## Sn11C (space group P3m1, No. 156)
DFT-HSE06 results
DOS near EF (about ±0.4 eV): 0.151 states/eV per atom